Sr4Zr3TiO12 (space group P-1, triclinic), at a temperature of 300 K / r2SCAN meta-GGA / lattice contribution to the thermal conductivity parallel to a: 2.1 W/m-K / lattice thermal conductivity along the b axis: 2.0 W/m-K / κ_lat (c axis): 2.2 W/m-K